Calculated properties

Task: estimate the r2SCAN result for In4N3As (No. 156) (-3.6% uniaxial strain along [0001]).
Answer: uniaxial tensile stress (negative in compression) -4.740 GPa